PBEsol on HSE06 geometries predicts that an O vacancy (charge 0; 2.2 Å into the amorphous SiO2 from the interface; nearest its centre are Si at 1.3 Å, Si at 1.4 Å and O at 2.3 Å) in a stack of SiO₂ on Si₀.₅Ge₀.₅(001) pseudomorphic to Si (remark: atoms' shifts narrowly missed their lab check; one small model of the interface; the alloy is an ordered stand-in) has a defect-induced initial-state ΔE_B(O 1s) for one atom at a distance of 3.3 Å from the defect center of 0.04 eV, a defect-induced initial-state ΔE_B(O 1s) for one atom at a distance of 3.5 Å from the defect center of 0.04 eV, a mean initial-state Si 2p core-electron binding energy shift (ΔCEBE) induced by the defect on 2 atoms lying 3.7 Å from its centre of 0.01 eV, a defect-induced initial-state ΔE_B(O 1s) for one atom at a distance of 3.8 Å from the defect center of -0.01 eV, a defect-induced chemical shift of the silicon 2p binding energy (initial state, one atom, lower-valued of 2 environments at 3.9 Å from the defect centre) of 0.01 eV and a defect-induced initial-state Si 2p binding-energy shift for one atom 3.9 Å from the defect center (higher-valued of 2 site types at that distance) of 0.16 eV.